Task: estimate the r²SCAN result for YNi3P2 (C2/m).
Answer: Re ε_r at 633 nm wavelength 1.1 and ε_2 at 633 nm 13

Task: estimate the r²SCAN result for ScHf2NbC4 (P2/m).
Answer: ħω_p (intraband, unscreened) 3.44 eV, smallest principal value of unscreened ħω_p 3.35 eV, lowest plasmon frequency 21.49 eV, solar energy absorption of an opaque layer 51 %, T_lum (film thickness 10 nm) 30 % and hyperbolic spectral bandwidth Δ(ħω) 0.00 eV